Computed values

An atomically thin sheet of Cu2TeBr6 (R-3, no. 148) (2 layers) was studied in DFT-LDA, where its ionization potential equals 6.11 eV.

An atomically thin sheet of ordered ScOCl0.5Br0.5 (Pmm2, no. 25) (1 layer) was studied in N12 (remark: doubtful), where its ionization potential equals 7.33 eV.

Within DFT-LDA, an atomically thin sheet of scandium thiophosphate (P-1, no. 2) (1 layer) is found to have an ionization potential of 6.57 eV.

Within HSE, the (11-20) face of CdZn2STe2 (P3m1, no. 156) (8.5 Å film) is found to have an ionization potential of 5.99 eV.

Within DFT-LDA, the (100) face of Mg2Sn2GeO8 (C2/m, no. 12) (15.0 Å film) is found to have an ionization potential of 6.28 eV.

The (101) face of Sr3Ga2O6 (I4/mmm, no. 139) (7.6 Å film) was studied in HSE, where its ionization potential equals 5.87 eV.

Within optB86b-vdW, the (110) face of ordered InP0.5As0.5 (Pmn2_1, no. 31) (8.2 Å film) is found to have an ionization potential of 4.99 eV.

Within DFT-LDA, a neutral Ti-on-Hf antisite (site 2 of 4) in a sheet of Hf4TiSSe9 (30-atom cell) is found to have an ionization potential of 5.78 eV.

Within GGA-PBEsol, the (11-20) face of RbSbTe2 (R3m, no. 160) (6.7 Å film) is found to have an ionization potential of 4.10 eV.

Within GGA-PBEsol, the (11-20) face of PbRuTeO6 (P312, no. 149) (5.3 Å film) is found to have an ionization potential of 5.72 eV.

The (100) face of Sr2HgAsSb (Cmc2_1, no. 36) (4.6 Å film) was studied in HSE, where its ionization potential equals 3.61 eV.

The (110) surface of Cd2SPo (I-42d) (6.7 Å film) was studied in HSEsol, where its ionization potential equals 5.71 eV.